{"compound": "α-cristobalite SiO2(101) with 4.9 single silanols per nm²", "system": "C atom (in C6H18SbSi2Zn; bonded to 3 H and Si; one of 6 alike) of the adsorbed product of the step O-ZnCl* + Sb(SiMe3)3 → O-Zn(Sb(SiMe3)2)* + SiMe3Cl (earlier: ZnCl2 binds at O-H and loses Cl as HCl), coverage 0.61 per nm²", "method": "r²SCAN ΔSCF on r²SCAN+rVV10 geometries", "remark": "its lab check passed, but had no case like this; the product may have lower forms; less sure, as electrons probably drifted into a level that the hole pulls down", "EB(C 1s) (adsorbate-free surface E_vac = 0, calibrated to one experimental line) [eV]": 289.62}
{"compound": "clean β-Si₃N₄(0001) slab", "system": "C atom (in C8H12Pt; bonded to H, 2 C and Pt) of reacted Pt(MeCp)Me3 (split into C9H15Pt (on N and Si) and H (on N)), areal coverage of 0.67 per square nanometer", "method": "r²SCAN ΔSCF on r²SCAN+rVV10 geometries", "remark": "its lab check passed, but had no case like this; the surface is metastable, as it has a lower form; other products may be lower; less sure, as electrons probably drifted into a level that the hole pulls down", "EB(C 1s) (adsorbate-free surface E_vac = 0, calibrated to one experimental line) [eV]": 291.21}
{"compound": "hydroxylated monoclinic HfO₂(001) surface (7.6 bridging OH/nm²)", "system": "C atom (bonded to H, O and 2 C) of intact adsorbed iPrOH, areal coverage of 0.95 per square nanometer", "method": "HSE06 ΔSCF on r²SCAN+rVV10 geometries", "remark": "its lab check passed, but had no case like this", "EB(C 1s) (adsorbate-free surface E_vac = 0, calibrated to one experimental line) [eV]": 292.19}
{"compound": "hydroxylated α-Al2O3(0001), with 15.3 bridging OH per nm²", "system": "C atom (in C5O5W; bonded to O and W; C-O 1.15 Å, C-W 1.96 Å) of the adsorbed product of the step W(CO)6 → W(CO)5* + CO, coverage 0.73 per nm²", "method": "HSE06 ΔSCF on r²SCAN+rVV10 geometries", "remark": "its lab check passed, but had no case like this; the product may have lower forms", "EB(C 1s) (adsorbate-free surface E_vac = 0, calibrated to one experimental line) [eV]": 291.02}